First-principles data

Ti5WMn4 (space group P4/mmm), (110) surface, 8.4 Å film by GGA-PBEsol → surface energy γ 2.66 J/m2
Al2 Ge1 La8 (space group C2/m), (100) surface, 8.8 Å film by LDA (remark: doubtful: it includes the strain energy of another functional's geometry) → surface energy γ 1.06 J/m2
Cu1 In2 Sn2 (space group C2/c), (110) surface, 11.2 Å film by HSE (remark: doubtful: it includes the strain energy of another functional's geometry) → surface energy γ 0.48 J/m2
Ba1 Ga1 Pd2 (space group P63/mmc), (10-10) surface, 11.4 Å film by HISS (remark: doubtful: it includes the strain energy of another functional's geometry) → surface energy γ 1.01 J/m2
Al1 C1 O1 Y1 (space group R-3m), (11-20) surface, 5.2 Å film by GGA-PBEsol → surface energy γ 2.00 J/m2
SrIr2Si2 (space group I4/mmm), (100) surface, 16.4 Å film by PET-OMat-S (machine-learned potential) → surface energy γ 1.50 J/m2
Bi2 Ge2 O7 (space group C2/m), (110) surface, 5.7 Å film by HSE → surface energy γ 0.60 J/m2
Si3 Ti2 V1 (space group Amm2), (010) surface, 3.7 Å film by r²SCAN → surface energy γ 2.27 J/m2
Al1 As1 Ga1 N1 (space group P2221), (110) surface, 10.7 Å film by LDA (remark: doubtful: it includes the strain energy of another functional's geometry) → surface energy γ 0.50 J/m2
C1 Zr2 (space group R-3m), (11-20) surface, 8.3 Å film by HSE (remark: doubtful: it includes the strain energy of another functional's geometry) → surface energy γ 2.65 J/m2
Rb2 Te5 (space group C2/m), (001) surface, 5.1 Å film by LDA (remark: doubtful: it includes the strain energy of another functional's geometry) → surface energy γ 0.23 J/m2
Co1 Mn1 Ru1 Si1 (space group F-43m), (110) surface, 8.1 Å film by TM (remark: doubtful: it includes the strain energy of another functional's geometry) → surface energy γ 2.72 J/m2
Cu3 Ni6 Sb1 Sn2 (space group P-3m1), (10-10) surface, 10.8 Å film by r²SCAN+rVV10 → surface energy γ 1.75 J/m2
Cs2MgBr4 (space group I4/mmm), (100) surface, 5.4 Å film by SCAN+rVV10 (remark: doubtful: it includes the strain energy of another functional's geometry) → surface energy γ 0.20 J/m2
Sb1 Sc1 Te1 (space group I4/mmm), (100) surface, 10.3 Å film by GGA-PBEsol → surface energy γ 0.74 J/m2
Ag1 Br3 (space group R-3m), (10-10) surface, 12.1 Å film by GGA-PBEsol → surface energy γ 0.09 J/m2